PBEsol+D3 predicts that AZTS (Ag2ZnSnS4) (Pmc21, No. 26) (remark: doubtful: the gap is so narrow that the bands may be inverted) has a CBM effective mass of 0.09 m_0.